Calculated properties

Sr₃AgAsTe₂ in P6₃/mmc | r²SCAN | electronic part of the relative permittivity at the r²SCAN level: 7.83
CsAcTa₂O₇ in P4/mmm | r²SCAN | electronic part of the relative permittivity at the r²SCAN level: 3.89
BaBAsO5 in P3221 | r²SCAN | electronic part of the relative permittivity at the r²SCAN level: 2.94
Sr₂La₂Mg₂TaSbO₁₂ in P2₁ | r²SCAN | electronic part of the relative permittivity at the r²SCAN level: 3.97